Q: What does r²SCAN give for VW4Mo (P-3m1)?
A: The resistivity × MFP, worst axis is 10.2 ×10⁻¹⁶ Ω m².

Q: What does r2SCAN+U give for Ag2FeF6 (C2/m)?
A: The resistivity × MFP, worst axis is 180 ×10⁻¹⁶ Ω m² and the transport spin polarization is 100 %.

Task: estimate the r²SCAN result for Y2Ni4CuP3 (P-4m2).
Answer: resistivity × MFP, worst axis 34.9 ×10⁻¹⁶ Ω m²

Q: What does r²SCAN give for Co3Ni2Ir2 (C2/m)?
A: The resistivity × MFP, worst axis is 12.0 ×10⁻¹⁶ Ω m² and the transport spin polarization is 21 %.